Calculated properties

Crystal & Space group & Case & Theory & Remark & Result \\
\hline
C1 Fe2 Ga1 & P-6m2 & - & PBEsol & - & lattice parameter a 2.841 angstrom; unit-cell edge length c 11.79 angstrom; theoretical density 7.794 g/cm³; mean NN distance 2.067 angstrom; minimum first-shell distance around Ga 2.566 angstrom; distance from gallium to the furthest atom in its first coordination sphere 2.841 angstrom \\
Nb5C4N & R-3m & - & r²SCAN & - & lattice parameter a 3.159 angstrom; unit-cell edge length c 38.75 angstrom; theoretical density 7.832 g/cm³; mean NN distance 2.221 angstrom; minimum first-shell distance around C 2.194 angstrom; distance from carbon to the furthest atom in its first coordination sphere 2.252 angstrom \\
ordered InP$_{0.2}$Sb$_{0.8}$ & Cmmm & - & r²SCAN & - & lattice parameter a 5.759 angstrom; lattice parameter b 23.70 angstrom; unit-cell edge length c 4.048 angstrom; theoretical density 6.564 g/cm³; mean NN distance 2.973 angstrom; minimum first-shell distance around Sb 3.017 angstrom \\
Ba1 Li1 Pt1 & P4/nmm & - & PBEsol & doubtful & lattice parameter a 4.338 angstrom \\
Br4 Cl2 Rb2 V1 & I4/mmm & parallel spins & PBEsol & - & lattice parameter a 7.257 angstrom; unit-cell edge length c 9.972 angstrom; theoretical density 3.873 g/cm³; mean NN distance 2.656 angstrom \\
Fe3 Mn1 & R-3m & uniaxial strain ε = +2.4% along [0001] & PBEsol & - & lattice parameter a 7.838 angstrom; unit-cell edge length c 2.447 angstrom; theoretical density 8.513 g/cm³; mean NN distance 2.405 angstrom; minimum first-shell distance around Fe 2.405 angstrom; distance from iron to the furthest atom in its first coordination sphere 2.447 angstrom \\
RuNi5 & Amm2 & - & PBEsol & - & lattice parameter a 4.059 angstrom; lattice parameter b 2.501 angstrom; unit-cell edge length c 12.98 angstrom; theoretical density 9.943 g/cm³; mean NN distance 2.465 angstrom; minimum first-shell distance around Ni 2.449 angstrom \\
Ag1 As2 In3 Te2 & P-4m2 & - & r²SCAN & - & lattice parameter a 4.415 angstrom; unit-cell edge length c 12.80 angstrom; theoretical density 5.707 g/cm³; mean NN distance 2.704 angstrom; minimum first-shell distance around Te 2.772 angstrom; distance from tellurium to the furthest atom in its first coordination sphere 2.812 angstrom \\
Pd5Ni4 & Immm & -2% uniaxial strain along [100] & r²SCAN & - & lattice parameter a 2.663 angstrom; lattice parameter b 8.080 angstrom; unit-cell edge length c 11.05 angstrom; theoretical density 10.71 g/cm³; mean NN distance 2.576 angstrom; minimum first-shell distance around Pd 2.553 angstrom \\
V2OF5 & C2 & -3.6% biaxial strain in the (001) plane & r²SCAN & - & lattice parameter a 8.396 angstrom; lattice parameter b 4.966 angstrom; unit-cell edge length c 5.329 angstrom; theoretical density 3.771 g/cm³; mean NN distance 1.865 angstrom; minimum first-shell distance around F 1.924 angstrom \\
Cu3 In2 Pd3 Sb1 Sn1 & Pm & ε$_{biax}$ = +1.5% in the (001) plane & r²SCAN & - & lattice parameter a 5.497 angstrom; lattice parameter b 4.439 angstrom; unit-cell edge length c 7.469 angstrom; theoretical density 8.928 g/cm³; mean NN distance 2.628 angstrom; minimum first-shell distance around Sb 2.473 angstrom \\
C$_{10}$H$_6$As$_4$S$_4$ & Fmmm & - & r2SCAN+D3(BJ) & doubtful & lattice parameter a 7.013 angstrom; lattice parameter b 10.80 angstrom; unit-cell edge length c 20.85 angstrom \\